compound & symmetry & case & method & remark & density of states within about 0.2 eV of the Fermi level [states/eV per atom] \\
\hline
tetragonal Mg₅Y & #123 & - & LDA & doubtful & 0.557 \\
rhombohedral PdRhSe₃(101̄0) slab & #148 & 7.3 Å thin film & N12 & - & 0.594 \\